Simulation summary

Within DFT (r2SCAN), BaAg3Si (I4mm) is found to have an average Ba Bader charge of 1.30 e, an average Ag Bader charge of -0.36 e and an average Si Bader charge of -0.21 e.

Ac3PN5 (I4/mcm, No. 140) was studied in DFT (r2SCAN), where its average Ac Bader charge equals 2.07 e, its average P Bader charge equals 3.48 e and its average N Bader charge equals -1.94 e.

Within r2SCAN+rVV10, C12H14N2O (P2_1, No. 4) is found to have an average C Bader charge of 0.21 e, an average H Bader charge of 0.10 e, an average O Bader charge of -1.21 e and an average N Bader charge of -1.32 e.

Within DFT (r2SCAN), Y3ScC2Te2 (P3m1, No. 156) is found to have an average Y Bader charge of 1.80 e, an average Sc Bader charge of 1.72 e, an average C Bader charge of -2.28 e and an average Te Bader charge of -1.29 e.

Within DFT (r2SCAN), Cs4Pa3UO12 (Im-3m) is found to have an average Cs Bader charge of 0.82 e, an average Pa Bader charge of 2.95 e, an average U Bader charge of 2.80 e and an average O Bader charge of -1.25 e.

YbIrSn (P-62m, No. 189) was studied in DFT (r2SCAN), where its average Yb Bader charge equals 1.44 e, its average Ir Bader charge equals -1.65 e and its average Sn Bader charge equals 0.22 e.

LaBeTiN3 (P2_1/m, No. 11) was studied in DFT (r2SCAN), where its average La Bader charge equals 1.89 e, its average Be Bader charge equals 1.70 e, its average Ti Bader charge equals 2.07 e and its average N Bader charge equals -1.89 e.

Ca6NiN5 (P63/mcm) was studied in DFT (r2SCAN), where its average Ca Bader charge equals 1.42 e, its average Ni Bader charge equals 0.51 e and its average N Bader charge equals -1.80 e.

ordered Ba0.0625Sr0.1875Ca0.75 (P4/mmm, No. 123) was studied in DFT (r2SCAN), where its average Ba Bader charge equals 0.62 e, its average Sr Bader charge equals 0.89 e and its average Ca Bader charge equals -0.27 e.

Within DFT (r2SCAN), Y3PdPt8 (R3m, No. 160) is found to have an average Y Bader charge of 1.83 e, an average Pd Bader charge of -0.24 e and an average Pt Bader charge of -0.66 e.

Within r2SCAN+U+rVV10, Rb3V2Cl9 (P6_3/mmc, No. 194) is found to have an average Rb Bader charge of 0.88 e, an average V Bader charge of 1.76 e and an average Cl Bader charge of -0.68 e.

Within DFT (r2SCAN), LaFeIn5 (P4/mmm, No. 123) is found to have an average La Bader charge of 1.24 e, an average Fe Bader charge of -0.08 e and an average In Bader charge of -0.23 e.

Within r2SCAN+rVV10, Fr2Te2Se3 (C2/m, No. 12) is found to have an average Fr Bader charge of 0.80 e, an average Te Bader charge of 0.22 e and an average Se Bader charge of -0.68 e.

Within DFT (r2SCAN), SrZnPH (P4/nmm) is found to have an average Sr Bader charge of 1.49 e, an average Zn Bader charge of 0.59 e, an average P Bader charge of -1.33 e and an average H Bader charge of -0.74 e.

C15H15N3S (P-1, No. 2) was studied in r2SCAN+rVV10, where its average C Bader charge equals 0.09 e, its average H Bader charge equals 0.11 e, its average N Bader charge equals -0.99 e and its average S Bader charge equals -0.05 e.

Within r2SCAN+U+rVV10, ordered Rb0.5K0.5VCl4 (R-3, No. 148) is found to have an average Rb Bader charge of 0.89 e, an average K Bader charge of 0.88 e, an average V Bader charge of 1.73 e and an average Cl Bader charge of -0.66 e.

Within DFT (r2SCAN), Y3Mg2Zn2 (C2/m, No. 12) is found to have an average Y Bader charge of 1.20 e, an average Mg Bader charge of 0.30 e and an average Zn Bader charge of -2.10 e.

Zr4TaFe5 (P4/mmm, No. 123) was studied in DFT (r2SCAN), where its average Zr Bader charge equals 1.23 e, its average Ta Bader charge equals 0.78 e and its average Fe Bader charge equals -1.14 e.

La6Mg23Ir (Fm-3m, No. 225) was studied in DFT (r2SCAN), where its average La Bader charge equals 1.13 e, its average Mg Bader charge equals -0.16 e and its average Ir Bader charge equals -2.08 e.

Within DFT (r2SCAN), Ti3Fe8In (R3m, No. 160) is found to have an average Ti Bader charge of 1.28 e, an average Fe Bader charge of -0.48 e and an average In Bader charge of 0.03 e.

Within r2SCAN+rVV10, YMgScSe4 (Imma, No. 74) is found to have an average Y Bader charge of 1.97 e, an average Mg Bader charge of 1.66 e, an average Sc Bader charge of 1.83 e and an average Se Bader charge of -1.37 e.

Within DFT (r2SCAN), La3Ga2Si4 (C2/m) is found to have an average La Bader charge of 1.39 e, an average Ga Bader charge of -0.51 e and an average Si Bader charge of -0.79 e.

Within DFT (r2SCAN), Y5PtAu2 (Pbam, No. 55) is found to have an average Y Bader charge of 1.55 e, an average Pt Bader charge of -2.93 e and an average Au Bader charge of -2.42 e.

SrPtAuSb2 (P2_1/m, No. 11) was studied in DFT (r2SCAN), where its average Sr Bader charge equals 1.47 e, its average Pt Bader charge equals -1.18 e, its average Au Bader charge equals -0.65 e and its average Sb Bader charge equals 0.18 e.